{"compound": "AlGe₂S₄", "space_group": "Fd3̄m, no. 227", "method": "r2SCAN+rVV10", "spin polarisation of the current, negative for the minority spin [%]": 0.00, "root-mean-square Fermi velocity [10⁵ m/s]": 2.94, "lowest plasma frequency of any direction [eV]": 2.57, "resistivity times mean free path [10⁻¹⁶ Ω m²]": 24.9, "resistivity times mean free path, along the best axis [10⁻¹⁶ Ω m²]": 24.9, "resistivity times mean free path, along the worst axis [10⁻¹⁶ Ω m²]": 24.9}
{"compound": "CsSbCl₃", "space_group": "Pm3̄m, no. 221", "method": "r2SCAN+rVV10", "spin polarisation of the current, negative for the minority spin [%]": 0.00, "root-mean-square Fermi velocity [10⁵ m/s]": 8.16, "lowest plasma frequency of any direction [eV]": 4.41, "resistivity times mean free path [10⁻¹⁶ Ω m²]": 22.1, "resistivity times mean free path, along the best axis [10⁻¹⁶ Ω m²]": 22.1, "resistivity times mean free path, along the worst axis [10⁻¹⁶ Ω m²]": 22.1}